Computed values

[DFT (r2SCAN)] SnPd12La4 (#229): mean Bader charge (La) = 1.58 e, mean Bader charge (Pd) = -0.55 e, mean Bader charge (Sn) = 0.29 e